Computed values

AlNi4U (F-43m, cubic), +3% (001) biaxial strain, out-of-plane dimension fixed by r2SCAN meta-GGA -> mean NN distance 2.559 Å, shortest Al–neighbor distance in the first coordination shell 2.835 Å, largest Al–ligand distance in the first coordination shell 3.011 Å